Task: estimate the B2GP-PLYP-D3(BJ)//ωB97X-D3(BJ) result for the gas-phase dissociative ionization e⁻ + CH2Br2 → CH2Br⁺ + Br + 2 e⁻ (remark: this method's mean absolute error is over its lab check's limit).
Answer: thermochemical reaction threshold ΔE(0 K) 11.25 eV

Task: estimate the B2GP-PLYP-D3(BJ)//ωB97X-D3(BJ) result for the reaction HNO3(g) + e⁻ → H⁺(g) + NO3⁻(g) + e⁻ (parent molecule: nitric acid) (remark: not checked against measurements).
Answer: thermochemical reaction threshold ΔE(0 K) 13.90 eV

Task: estimate the ωB97M-V//ωB97X-D3(BJ) result for the gas-phase dissociative electron attachment e⁻ + SiF2(NHtBu) → SiF2⁻ + NHtBu (remark: not checked against measurements).
Answer: thermochemical reaction threshold ΔE(0 K) 1.95 eV

Task: estimate the CCSD(T)//ωB97X-D3(BJ) result for the gas-phase dissociative electron attachment e⁻ + InMe2(SiH3) → InMe(SiH3) + CH3⁻ (remark: not checked against measurements).
Answer: thermochemical reaction threshold ΔE(0 K) 2.62 eV

Task: estimate the CCSD(T)//ωB97X-D3(BJ) result for the gas-phase dissociative ionization e⁻ + SiH3(dmae) → SiH3⁺ + dmae + 2 e⁻ (dmae: 2-dimethylaminoethoxo) (remark: not checked against measurements).
Answer: thermochemical reaction threshold ΔE(0 K) 12.89 eV

Q: What does ωB97M-V//ωB97X-D3(BJ) give for the electron-induced breakup of a free W(NH3) molecule into atomic tungsten, the NH3⁺ cation and 2 outgoing electrons (remark: not checked against measurements; a ground state's spin is unsure)?
A: The thermochemical reaction threshold ΔE(0 K) is 11.30 eV.

Q: What does B2GP-PLYP-D3(BJ)//ωB97X-D3(BJ) give for the gas-phase dissociative ionization e⁻ + SnH2(NHMe2) → SnH2 + HNMe2⁺ + 2 e⁻ (remark: not checked against measurements)?
A: The thermochemical reaction threshold ΔE(0 K) is 9.26 eV.

Q: What does ωB97M-V//ωB97X-D3(BJ) give for the gas-phase dissociative electron attachment e⁻ + Mg(NH2)(NEt2) → Mg(NEt2) + NH2⁻ (remark: not checked against measurements)?
A: The thermochemical reaction threshold ΔE(0 K) is 3.06 eV.

Q: What does ωB97M-V//ωB97X-D3(BJ) give for the gas-phase dissociative ionization e⁻ + AlH3(thf) → AlH3⁺ + THF + 2 e⁻ (thf: tetrahydrofuran) (remark: not checked against measurements)?
A: The thermochemical reaction threshold ΔE(0 K) is 11.43 eV.

Task: estimate the ωB97M-V//ωB97X-D3(BJ) result for the gas-phase dissociative ionization e⁻ + MoO2(OMe) → MoO2 + OCH3⁺ (rearranged) + 2 e⁻ (remark: not checked against measurements).
Answer: thermochemical reaction threshold ΔE(0 K) 11.54 eV

Q: What does ωB97M-V//ωB97X-D3(BJ) give for the gas-phase dissociative ionization e⁻ + GeH3(tBu) → GeH2(tBu) + H⁺ + 2 e⁻ (remark: not checked against measurements)?
A: The thermochemical reaction threshold ΔE(0 K) is 17.02 eV.

Task: estimate the ωB97M-V//ωB97X-D3(BJ) result for the gas-phase dissociative electron attachment e⁻ + SiHMeCl → SiHMe⁻ + Cl (remark: not checked against measurements).
Answer: thermochemical reaction threshold ΔE(0 K) 3.06 eV

Task: estimate the B2GP-PLYP-D3(BJ)//ωB97X-D3(BJ) result for the gas-phase dissociative electron attachment e⁻ + Ta(NtBu)(OH)3 → Ta(OH)3 + NtBu⁻ (remark: not checked against measurements).
Answer: thermochemical reaction threshold ΔE(0 K) 5.89 eV

Q: What does r2SCAN-D4//ωB97X-D3(BJ) give for the gas-phase dissociative electron attachment e⁻ + CoHF2 → CoHF⁻ + F (remark: not checked against measurements)?
A: The thermochemical reaction threshold ΔE(0 K) is 2.37 eV.

Q: What does CCSD(T)//ωB97X-D3(BJ) give for the gas-phase dissociative ionization e⁻ + SiOCl(OH) → SiOCl⁺ + OH + 2 e⁻ (remark: not checked against measurements)?
A: The thermochemical reaction threshold ΔE(0 K) is 14.53 eV.

Q: What does B2GP-PLYP-D3(BJ)//ωB97X-D3(BJ) give for the gas-phase ion-pair formation e⁻ + SiCl3(NHtBu) → SiCl2(NHtBu)⁺ + Cl⁻ + e⁻ (remark: not checked against measurements)?
A: The thermochemical reaction threshold ΔE(0 K) is 7.76 eV.

Q: What does ωB97M-V//ωB97X-D3(BJ) give for the gas-phase dissociative electron attachment e⁻ + IrMe(CO)3 → Ir(CO)3 + CH3⁻ (remark: not checked against measurements)?
A: The thermochemical reaction threshold ΔE(0 K) is 2.81 eV.

Task: estimate the CCSD(T)//ωB97X-D3(BJ) result for the appearance of O⁺ from gaseous ZrOI2 under electron impact (co-products: ZrI2 + 2 e⁻) (remark: not checked against measurements; a large triples correction).
Answer: thermochemical reaction threshold ΔE(0 K) 21.25 eV

Task: estimate the PBE0-D3(BJ)//ωB97X-D3(BJ) result for the gas-phase dissociative electron attachment e⁻ + MoCl(CO)3 → Mo(CO)3 + Cl⁻ (remark: not checked against measurements).
Answer: thermochemical reaction threshold ΔE(0 K) 0.09 eV

Task: estimate the B2GP-PLYP-D3(BJ)//ωB97X-D3(BJ) result for the gas-phase dissociative ionization e⁻ + 4-CF3C6H4NH2 → C7H5F3N (SMILES [NH]c1ccc(C(F)(F)F)cc1) + H⁺ + 2 e⁻ (parent molecule: 4-(trifluoromethyl)aniline) (remark: this method's mean absolute error is over its lab check's limit; spin-contaminated).
Answer: thermochemical reaction threshold ΔE(0 K) 17.68 eV

Q: What does PBE0-D3(BJ)//ωB97X-D3(BJ) give for the gas-phase dissociative ionization e⁻ + InH2(OH) → InH(OH) + H⁺ + 2 e⁻ (remark: not checked against measurements)?
A: The thermochemical reaction threshold ΔE(0 K) is 16.44 eV.

Q: What does B2GP-PLYP-D3(BJ)//ωB97X-D3(BJ) give for the gas-phase dissociative ionization e⁻ + GaCl2(PH3) → GaCl(PH3)⁺ + Cl + 2 e⁻ (remark: not checked against measurements)?
A: The thermochemical reaction threshold ΔE(0 K) is 10.55 eV.

Task: estimate the r2SCAN-D4//ωB97X-D3(BJ) result for the gas-phase dissociative electron attachment e⁻ + AlMe3(thf) → AlMe2(thf) + CH3⁻ (thf: tetrahydrofuran) (remark: not checked against measurements).
Answer: thermochemical reaction threshold ΔE(0 K) 3.51 eV

Q: What does CCSD(T)//ωB97X-D3(BJ) give for the gas-phase dissociative electron attachment e⁻ + Pd(allyl)F → Pd(allyl) + F⁻ (remark: not checked against measurements)?
A: The thermochemical reaction threshold ΔE(0 K) is 1.29 eV.

Q: What does PBE0-D3(BJ)//ωB97X-D3(BJ) give for dissociative ionization of gaseous MnCl(CO) to MnCl⁺ + CO + 2e⁻ by electron impact (remark: not checked against measurements)?
A: The thermochemical reaction threshold ΔE(0 K) is 8.61 eV.

Task: estimate the B2GP-PLYP-D3(BJ)//ωB97X-D3(BJ) result for the gas-phase dissociative electron attachment e⁻ + AsHBr2 → AsBr2⁻ + H (remark: not checked against measurements; a ground state's spin is unsure).
Answer: thermochemical reaction threshold ΔE(0 K) 0.81 eV

Q: What does B2GP-PLYP-D3(BJ)//ωB97X-D3(BJ) give for the appearance of S⁺ from gaseous TeS2 under electron impact (co-products: TeS + 2 e⁻) (remark: not checked against measurements)?
A: The thermochemical reaction threshold ΔE(0 K) is 12.81 eV.

Task: estimate the B2GP-PLYP-D3(BJ)//ωB97X-D3(BJ) result for the gas-phase dissociative electron attachment e⁻ + SbFBr → SbBr + F⁻ (remark: not checked against measurements).
Answer: thermochemical reaction threshold ΔE(0 K) 0.92 eV

Task: estimate the ωB97M-V//ωB97X-D3(BJ) result for WF2⁺ formation from gas-phase WHF2 (e⁻ + WHF2 → WF2⁺ + H + 2e⁻) (remark: not checked against measurements; a ground state's spin is unsure).
Answer: thermochemical reaction threshold ΔE(0 K) 11.16 eV

Task: estimate the B2GP-PLYP-D3(BJ)//ωB97X-D3(BJ) result for the gas-phase ion-pair formation e⁻ + InCl3(OMe2) → InCl2(OMe2)⁺ + Cl⁻ + e⁻ (remark: not checked against measurements).
Answer: thermochemical reaction threshold ΔE(0 K) 7.32 eV

Task: estimate the B2GP-PLYP-D3(BJ)//ωB97X-D3(BJ) result for dissociative electron attachment to gas-phase Si3H8 forming SiH3⁻ and Si2H5 (remark: not checked against measurements).
Answer: thermochemical reaction threshold ΔE(0 K) 1.91 eV

Q: What does PBE0-D3(BJ)//ωB97X-D3(BJ) give for the gas-phase dissociative ionization e⁻ + CF3CF=CH2 → CF3CFCH⁺ (rearranged) + H + 2 e⁻ (parent molecule: 2,3,3,3-tetrafluoropropene)?
A: The thermochemical reaction threshold ΔE(0 K) is 12.48 eV.